ZnAlBS4 (space group I-4, tetragonal) by an estimate of the branch point (r²SCAN+rVV10) => charge neutrality level above the VBM 1.58 eV